Simulation summary

AlIn3O6 (R3), +1.6% biaxial strain in the (0001) plane; GGA-PBE; atomic volume 12 Å^3/atom
Sn<sub>2</sub>CdCa (P4/mmm); optB88-vdW; atomic volume 26 Å^3/atom